Simulation summary

DFT-PBEsol run on Hf₂ZrC₃ (hafnium zirconium carbide) (C2/m) finished: D(E) averaged from about 0.4 eV below to about 0.4 eV above E_F = 0.153 states/eV per atom
MS-B86bl run on HfPtPd₂Te₈ (hafnium platinum palladium telluride) (P3m1), neutral Pd vacancy (site 1 of 2), 36 atoms per supercell finished: D(E) averaged from about 0.4 eV below to about 0.4 eV above E_F = 0.418 states/eV per atom
DFT-r2SCAN run on intermetallic Sc₄AuCu₂Ga (R3̄m), Zn atom occupying an Au lattice site, 1 of 4 replaced finished: D(E) averaged from about 0.4 eV below to about 0.4 eV above E_F = 0.666 states/eV per atom
DFT-PBEsol run on In3AlAsSb3 (P3m1), Si substituting for As, 1 in 4 finished: D(E) averaged from about 0.4 eV below to about 0.4 eV above E_F = 0.160 states/eV per atom
DFT (LDA) run on Sc₆BSe₅ (C2/m), neutral Se vacancy (site 3 of 3), 36 atoms per supercell finished: D(E) averaged from about 0.4 eV below to about 0.4 eV above E_F = 0.477 states/eV per atom
r²SCAN+SOC run on intermetallic V₆AlSn (Pm3̄) (remark: doubtful: the average over energy may be far from the value at the Fermi level itself, and can even change the other way) finished: D(E) averaged from about 0.4 eV below to about 0.4 eV above E_F = 1.363 states/eV per atom
r²SCAN+SOC run on Sn₄Si₄C₃Ge₅ (P1), Ga atom occupying a Si lattice site (site 1 of 4), 1 of 8 replaced finished: D(E) averaged from about 0.4 eV below to about 0.4 eV above E_F = 0.091 states/eV per atom
LDA (VWN) run on Hf₃Zr₄TiN₈ (hafnium zirconium titanium nitride) (P3m1) finished: D(E) averaged from about 0.4 eV below to about 0.4 eV above E_F = 0.283 states/eV per atom